| compound | symmetry | case | functional | remark | result |
|---|---|---|---|---|---|
| one Cs atom on a free-standing 1H-WSe2 sheet with an O impurity on one Se site of the upper surface | - | - | r2SCAN+rVV10 | this method missed its lab check | E_bind at the most favourable binding site, free-atom reference, positive when bound 2.08 eV; ΔETS for atom permeation, referenced to the gas-phase atom 8.84 eV; lowest-energy-site energy with respect to bulk cesium -1.30 eV; ΔETS for passing through the sheet (ref. bulk Cs) 9.62 eV; energy at the most stable site relative to an adatom on the pristine sheet -0.62 eV; energy relative to an adatom on the pristine sheet at the transition state for passing through 10.30 eV |
| Ir | Fm-3m, #225 | Ti_Ir + H_i defect complex, 108-atom host supercell | PBEsol on rescaled r2SCAN geometries | not checked against measurements | binding energy (most stable structure identified, positive for attraction and negative for repulsion) 0.163 eV |
| Rh | Fm-3m, #225 | Ti_Rh + N_i defect complex, separated by 4.26 Å, 1 host atom adjacent to both, 6 Rh around N, 108-site supercell | DFT (r2SCAN) | not checked against measurements; the interaction reaches far, so further shells and periodic images may matter | binding energy Eb (positive values indicate an attractive interaction) 0.090 eV |
| Ru | P63/mmc, #194 | Si_Ru + N_i defect complex, cell with 96 lattice sites, defect–defect distance 3.39 Å, 3 bridging host atoms, N 6-fold coordinated to Ru | RPBE on rescaled r2SCAN geometries | not checked against measurements; the interaction reaches far, so further shells and periodic images may matter | binding energy Eb (positive values indicate an attractive interaction) 0.126 eV |
| NiSi | Pnma, #62 | As_Si + H_i defect complex, MnP prototype, 96-site cell, d = 5.14 Å, non-overlapping host neighbour shells, H neighbours: 3 Ni + 2 Si | PBEsol on rescaled r2SCAN geometries | not checked against measurements | binding energy Eb (positive values indicate an attractive interaction) -0.015 eV |
| RuAl | Pm-3m | C-H pair (interstitial C and interstitial H), CsCl type structure, 108-site supercell, 2.84 Å apart, sharing 1 host neighbour, C beside 2 Al and 4 Ru, H beside 2 Ru and 2 Al | RPBE on rescaled r2SCAN geometries | not checked against measurements | binding energy Eb (positive values indicate an attractive interaction) -0.044 eV |
| Mo | Im-3m, #229 | Mn_Mo + C_i defect complex, cell with 108 lattice sites, defect–defect distance 1.85 Å, 4 bridging host atoms, C 5-fold coordinated to Mo | PBEsol on rescaled r2SCAN geometries | not checked against measurements; the functionals find different magnetic states; the interaction reaches far, so further shells and periodic images may matter | binding energy Eb (positive values indicate an attractive interaction) 1.028 eV |
| Cu | Fm-3m | Si-Ti pair (Si on Cu's site and Ti on Cu's site), 108-site supercell | RPBE on rescaled r2SCAN geometries | the same calculation in r2SCAN missed its lab check on indium's pairs in Cu and Ag | binding energy (most stable structure identified, positive for attraction and negative for repulsion) 0.137 eV |